r2SCAN gives Pt5SrGe3 [No. 63] a mean Bader charge (Sr) of 1.50 e, a mean Bader charge (Pt) of -0.63 e and a mean Bader charge (Ge) of 0.55 e.